{"compound": "YCo", "space_group": "Cmcm, No. 63", "system": "-3% uniaxial strain parallel to [100]", "method": "PET-OMAD-S (machine-learned potential)", "average volume per atom [Å³ per atom]": 19.0}
{"compound": "ScSe3", "space_group": "Cmcm, No. 63", "system": "-1.2% uniaxial strain parallel to [010]", "method": "rev-vdW-DF2", "DOS near EF (about ±0.2 eV) [states/eV per atom]": 0.220, "E(ε) − E(0) [meV/atom]": 0.867, "uniaxial stress (+ tensile, − compressive) [GPa]": -0.884}
{"compound": "YRuPt", "space_group": "Imma, No. 74", "method": "PET-OMat-S (machine-learned potential)", "average volume per atom [Å³ per atom]": 18.4}
{"compound": "Ba2BiNbO6", "space_group": "C2/m, No. 12", "method": "MGGAC", "electron effective mass m* [m0]": 0.54}